Compound & Symmetry & System & Theory & Result & observed \\
\hline
OsGaAl & Fdd2 & interstitial hydrogen (Hᵢ) & the study of a defect (r²SCAN, against HSE06's band edges) & defect formation energy E_f (EF at midgap, most favorable chemical potentials) 1.85 eV & - \\
Re₂PtC & R3̄m & - & r²SCAN & total magnetic moment per atom 0.00 Bohr magnetons per atom & - \\
Be9(SeO5)(SeO4)8 & P1 & - & HSE06 & total magnetic moment per atom 0.00 Bohr magnetons per atom & - \\
Mg₃Hf₄Co₄Cu₃Sb₇ & R3 & - & r²SCAN & theoretical minimum vertical gap between the valence and conduction bands 0.89 eV & - \\
Cs₇Zn₁₂InSe₁₆ & P1 & - & HSE06 & theoretical E_gap with SO coupling 3.20 eV & - \\
MgInAlS4 & Pnma & (100) surface & r²SCAN+rVV10 & ionization potential 6.92 eV & - \\
microcline KAlSi₃O₈ & - & - & PBEsol & B0 58 GPa & bulk modulus = 55.4 GPa (microcline, 298 K, adiabatic, Voigt-Reuss-Hill average) \\
K₂Sc₆Se₆S₃ & P3̄1m & face: (0 0 1) & r²SCAN & surface energy γ of the (001) face with its energetically favored termination 0.30 J m⁻² & - \\
Ir₄GeAs₃ & Pm & - & r²SCAN & total magnetic moment per atom 0.00 Bohr magnetons per atom & - \\
LiHgGaS₃(0 1 0) surface & Cc & - & r²SCAN & surface energy 0.35 J m⁻² & - \\
Na₅Nd₄Cu(BO₃)₆ & Cm & - & r²SCAN & shear modulus 47 GPa; E-modulus 121 GPa & - \\
HgZnAs₂P₂ & P2₁/c & - & r²SCAN & atomic volume 23.2 Å3/atom & - \\
ErPdSb & P63mc & - & r²SCAN & ΔEf -1.18 eV per atom & - \\
ZrO₂(112̄0) surface & R3̄ & - & r²SCAN & surface energy 0.91 J m⁻² & ZrO2 (monoclinic, P21/c): mean surface energy = 3.4 J/m² (surface enthalpy, anhydrous surface, averaged over facets, calorimetry on nanoparticles) \\
CuSc7Zr8N16 & I4/mmm & - & r²SCAN & density 5.93 g/cm³; E_hull (compound itself excluded from the hull) 38 meV atom⁻¹; E_coh per atom 6.77 eV per atom; total DOS at the Fermi energy 0.16 per eV per atom & - \\
NiCoO₂ & R3̄m & - & r²SCAN+U & density 6.38 g/cm³; E_hull (compound itself excluded from the hull) 341 meV atom⁻¹; total DOS at the Fermi energy 0.22 per eV per atom & - \\